monoclinic Pb6SeTe5 [C2/m, monoclinic], biaxially strained by +1.2% in the (100) plane by GGA-PBE → cell volume per atom 34.8 A^3/atom